Calculated properties

An O atom (bonded to 1 In and 2 Ga; 2.70 Å from the defect) at interstitial H (charge +1; as a hydroxyl; nearest metals Ga at 2.5 Å, Zn at 2.7 Å, In at 2.9 Å, Ga at 3.0 Å and In at 3.0 Å) in low-density amorphous InGaZnO4 (5.24 g/cm³) was studied in r2SCAN (remark: not checked against measurements; a learned potential made the glass; without the cell's charged background, about 0.2 eV higher per unit of positive charge; with the core hole its sign may differ), where its initial-state O 1s binding-energy shift (relative to its element's mean in the defect-free film) equals 0.39 eV and its initial-state O 1s binding-energy shift (relative to the same atom without the defect) equals 0.23 eV.